At the OFR2 level, Sn4As3 (R-3m) (remark: the same as without the splitting, since it is a metal in OFR2) shows a highest phonon at Γ with LO-TO splitting of 170 cm⁻¹.

At the B3LYP level, gray tin (Sn) (remark: the same as without the splitting, since it has no polar mode) shows a highest phonon at Γ with LO-TO splitting of 183 cm⁻¹. As measured, it has a zone-centre LO phonon of 197 cm⁻¹ (α, 300 K).

At the HSE06+D3 level, Cu3N (Pm-3m) shows a highest phonon at Γ with LO-TO splitting of 722 cm⁻¹ and a LO phonon at Γ of 722 cm⁻¹.

According to r2SCAN+rVV10, corundum-type Mg4Ta2O9 has a highest phonon at Γ with LO-TO splitting of 822 cm⁻¹.

At the revPBE level, schafarzikite (FeSb2O4) shows a highest phonon at Γ with LO-TO splitting of 669 cm⁻¹.

At the r2SCAN0 level, zinc-blende AlP shows a highest phonon at Γ with LO-TO splitting of 515 cm⁻¹ and a LO phonon at Γ of 515 cm⁻¹. In the lab, it shows a zone-centre LO phonon of 62 meV, or 500 cm⁻¹ (listed as maximum phonon energy).

At the B3LYP level, V2AlC MAX phase (P63/mmc) (remark: the same as without the splitting, since it is a metal in B3LYP) shows a highest phonon at Γ with LO-TO splitting of 674 cm⁻¹.

At the r2SCAN+D4 level, rutile SnO2 shows a highest phonon at Γ with LO-TO splitting of 771 cm⁻¹.

At the B3LYP level, rutile-type RuO2 shows a highest phonon at Γ with LO-TO splitting of 756 cm⁻¹.

At the LDA level, rock-salt YbS (remark: the same as without the splitting, since it is a metal in LDA) shows a highest phonon at Γ with LO-TO splitting of 254 cm⁻¹. Experimentally, it has a zone-centre LO phonon of 276 cm⁻¹ (77 K, IR).

At the PBEsol, harmonic, on the crystal relaxed again in that level, scheelite-type CaMoO4 shows a highest phonon at Γ with LO-TO splitting of 901 cm⁻¹.

According to LDA, FePS3 (C2/m) (remark: the same as without the splitting, since it is a metal in LDA) has a highest phonon at Γ with LO-TO splitting of 476 cm⁻¹.